At the r2SCAN level, the (010) surface of YGaN2 [Pna21] shows a surface formation energy of 1.34 J/m².
According to HSEsol, Zn8Ga4TaSb3N16 [P1] has a total magnetic moment per atom of 0.00 Bohr magnetons per atom.
According to r2SCAN+rVV10, the (110) surface of α-InCl [P213] has a surface formation energy of 0.22 J/m².
At the r2SCAN level, the (311) surface of sulvanite-type Cu3VTe4 (remark: may be polar) shows a surface formation energy of 0.53 J/m².